| crystal | symmetry | method | remark | AlBNAs–AlBNP mixing energy (P-6m2 endmembers as reference) [meV per atom] |
|---|---|---|---|---|
| Al2B2N2AsP | Pmm2 | hybrid DFT (HSE06) | doubtful: it includes the strain energy of another functional's geometry | -4.177 |
| Al4B4N4As3P | P-6m2 | PET-OMAD-S (machine-learned potential) | doubtful: it includes the strain energy of another functional's geometry | -3.777 |